Simulation summary

At the PBE level, InGa4P5 (Imm2) (remark: without LO-TO splitting) shows a maximum zone-center phonon frequency (no LO-TO splitting) of 364 1/cm. According to PBEsol, the (101) surface of bismuth oxyselenide (I4/mmm) (7.5 Å film) (remark: doubtful: it includes the strain energy of another functional's geometry) has a surface energy γ of 0.7 J/m2. At the PW91 level, neutral H in an interstitial position in willemite-II silicon nitride (28-atom cell) shows a calculated maximum gap around the Fermi energy of 4.031 eV and a calculated electronic gap between occupied and empty levels of 0.000 eV. In experiments on undoped Si3N4 (amorphous), the band gap is 5.0 eV (approximate value). At the PET-OMat-S (machine-learned potential) level, InGaAlAs₃ (P3m1) shows a lowest optical phonon frequency at Γ (imaginary shown as negative) of 44.41 1/cm. At the revPBE level, Pt₂CoNiCu₄Al₈ (Fmm2) shows an atomic volume of 13 Å^3/atom. According to PBE, the (11-20) surface of MgZnO₂ (R-3m) (6.0 Å film) (remark: doubtful: it includes the strain energy of another functional's geometry) has a surface energy γ of 1.9 J/m2. According to r2SCAN, CdZnSiS₄ (Imma) has an atomic volume of 19 Å^3/atom. At the PBEsol level, neutral interstitial O in rutile iridium oxide (24-atom cell, O-rich) (remark: doubtful: it includes the strain energy of another functional's geometry) shows a defect formation energy of 3.1 eV. At the HSE03 level, LiSrTiH₆ (F-43m) shows a calculated electronic gap between occupied and empty levels of 1.860 eV and a largest atomic spin magnetic moment of 0.867 μB. According to PBEsol, a Hf atom occupying a Zr lattice site in MAX-phase Zr₂InN (1 in 16) has a substitutional energy of 0.1 eV. According to LDA, a Cl atom occupying a Br lattice site in a sheet of Y₂C₂IBr (1 in 4) has a lattice parameter along the a axis of 3.736 Å, a unit cell dimension b of 6.900 Å, an out-of-plane distance between the outermost atoms of 6.760 Å, an average bond length at the dopant site (3 nearest neighbors) of 2.746 Å and an areal strain based on area per atom of -0.618 %. At the HSEsol level, the (100) surface of BaScO₂I (Cmcm) (6.0 Å film) shows a valence band maximum below the vacuum level of 7.0 eV.